We ran HSE06 on MnWB4 (space group Immm) and found that its density of states within about 0.4 eV of the Fermi level is 0.269 states/eV per atom, its spin polarisation near the Fermi level is 33.76 %, its highest zone-centre vibration of the computed cell is 885.5 cm⁻¹ and its largest spin moment on one atom is 4.014 μB. We ran HSE06 on Al4PAs3 (space group C2/m) and found that its density of states within about 0.4 eV of the Fermi level is 0.262 states/eV per atom, its shear modulus (Hill average) is 48.83 GPa, its Young's modulus (Hill average) is 125.3 GPa, its highest zone-centre vibration of the computed cell is 319.2 cm⁻¹, its Poisson's ratio (Hill average) is 0.283 and its longitudinal speed of sound in a polycrystal is 6.128 km/s.